## monolayer SnSe in the SnS structure, biaxial strain ε = +2%, relaxation started from a polar configuration
r²SCAN+rVV10 results
remark: not checked against measurements
shortest Sn-Se distance (Sn with 5 neighbors): 2.69 Å
longest Sn-Se distance (Sn with 5 neighbors): 3.46 Å